DFT results

## trigonal SnTeS₄ (P3̄m1, no. 164)
r2SCAN+rVV10 results
volume: 23.8 Å³ per atom